First-principles data

Q: What does mBEEF give for Hf(Y) in Zn₄RhY (#216) (1/4 substitution) (remark: doubtful: it includes the strain energy of another functional's geometry)?
A: The substitutional energy is 1.12 eV.

Task: estimate the DFT-PBEsol result for Cs2PdTeSe (Pmc21).
Answer: polycrystalline shear wave velocity 1.073 km s⁻¹ and θ_D from elastic constants 111.5 K

Task: estimate the DFT-PBEsol result for the (001) facet of GaNaAs (#12) (7.1 Å thin film).
Answer: ionization potential (IP) 3.19 eV

Task: estimate the DFT-HSE06 result for Y₄CaBaO₈ (#216).
Answer: mass density 4.710 g/cm³, mean NN distance 2.295 Å, a 9.769 Å, average nearest-neighbor distance around Ba (CN = 4) 2.467 Å and average nearest-neighbor distance around Ca (CN = 4) 2.335 Å

Q: What does DFT-r2SCAN give for neutral V(Ti) (site 2 of 4) in Al₂InTi₉ (#123) (24 atoms/cell)?
A: The density of states within about 0.4 eV of the Fermi energy is 1.181 states/eV per atom.

Q: What does DFT-HSE06 give for an isolated sheet of PtTeSe₄?
A: The electron affinity (EA) is 4.30 eV.

Q: What does GAM give for the (010) surface of Cr4N (Fdd2) (9.2 Å film)?
A: The density of states within about 0.2 eV of the Fermi energy is 1.077 states/eV per atom.

Task: estimate the DD-r2SCANH result for γ-Y2Si2O7 (P21/c).
Answer: theoretical largest E_g near the Fermi energy 8.458 eV and theoretical E_LUMO − E_HOMO 8.458 eV

Q: What does DFT-HSE06 give for Ga(Mn) in orthorhombic Al₆Mn (1/4 substitution)?
A: The substitutional energy is 0.94 eV.

Task: estimate the r2SCAN+SOC result for a neutral Zr vacancy in ZrTa2Nb3 (P4/mmm) (24-atom cell, from the pure elements) (remark: doubtful: it includes the strain energy of another functional's geometry).
Answer: E_form 3.12 eV

Q: What does DFT-PBEsol give for the (100) facet of Pd₇Fe₅ (#12) (13.2 Å thin film)?
A: The net magnetization is 1.42 μB per atom.

Q: What does DFT-r2SCAN give for the (010) facet of K₂CsCl₃ (#71) (9.8 Å thin film)?
A: The ionization potential (IP) is 6.25 eV.

Q: What does HSEsol+SOC give for the (100) facet of AlPtLu (#62) (10.0 Å thin film) (remark: doubtful: it includes the strain energy of another functional's geometry)?
A: The surface energy per unit area is 1.69 J/m².

Q: What does DFT-PBEsol give for Mn₂WTa₃ (#123) (remark: without LO-TO splitting)?
A: The highest Γ-point phonon frequency is 291 cm^-1.

Task: estimate the r2SCAN+rVV10 result for the (100) facet of MgLiCl₂Br (#11) (12.5 Å thin film).
Answer: electron affinity (EA) 1.99 eV

Task: estimate the DFT-r2SCAN result for the (110) surface of Ti4WRu3 (P4/mmm) (4.3 Å film).
Answer: mean NN distance 2.496 Å, slab thickness d between the centres of the outermost atoms 2.293 Å and shortest interatomic contact 2.479 Å

Task: estimate the DFT-PBEsol result for the (110) facet of GeSiC (#109) (5.9 Å thin film).
Answer: work function φ 5.07 eV

Task: estimate the DFT (LDA) result for TiAlCuS₄ (#74).
Answer: density of states within about 0.4 eV of the Fermi energy 0.234 states/eV per atom

Task: estimate the DFT-r2SCAN result for In₂Ag₂TeSe₃ (#5).
Answer: polycrystalline shear wave velocity 1.556 km s⁻¹ and θ_D from elastic constants 169.0 K

Q: What does HISS give for the (001) surface of GeSi2O6 (C2/c) (9.0 Å film)?
A: The electron affinity (EA) is 5.06 eV.

Q: What does DFT-r2SCAN give for Ga₈Sb₇P (#156)?
A: The ΔE_f is -0.23 eV/atom.

Q: What does HISS+SOC give for the (100) facet of CdBe₄Te₅ (#119) (8.1 Å thin film)?
A: The electron affinity (EA) is 3.25 eV.

Task: estimate the DFT-HSE06 result for neutral V(Te) (site 5 of 9) in Zn₁₀STe₉ (#1) (40 atoms/cell).
Answer: theoretical largest E_g near the Fermi energy 1.591 eV and theoretical E_LUMO − E_HOMO 1.591 eV

Task: estimate the PET-OMAD-S (machine-learned potential) result for SnGe4S2Te3 (R3m).
Answer: incompressibility 40 GPa

Q: What does BEEF-vdW give for MoW₃Nb₃ (#8)?
A: The density of states within about 0.4 eV of the Fermi energy is 0.631 states/eV per atom.

Task: estimate the DFT-r2SCAN result for Co₈FeWVTi (#8).
Answer: theoretical energy gap 0.00 eV

Task: estimate the DFT-HSE06 result for As(Co) in Co₃Si (#194) (1/18 substitution).
Answer: substitutional energy -0.45 eV

Q: What does rVV10 give for HfZrTiS2Se4 (P-1)?
A: The volume per atom is 23.9 Å³/atom.

Task: estimate the r2SCAN+D3(BJ)+SOC result for a neutral Ir-on-Y antisite in YIrSi (Pnma) (24-atom cell).
Answer: density of states within about 0.4 eV of the Fermi energy 0.332 states/eV per atom

Q: What does DFT-r2SCAN give for neutral V(Co) in CoFe₆Ge (#166) (32 atoms/cell)?
A: The average outward displacement of the defect's nearest neighbors is -0.084 Å and the maximum host-atom displacement is 0.102 Å.

Task: estimate the DFT-r2SCAN result for CrTaHfN₃ (#12) (remark: doubtful).
Answer: volume per atom 10.6 Å³/atom

Q: What does r2SCAN+D4 give for Bi(S) (site 1 of 2) in CdCu₂SiS₃Te (#8) (1/12 substitution)?
A: The total spin magnetic moment of the cell is 0.996 μB and the maximum site-projected spin moment is 0.192 μB.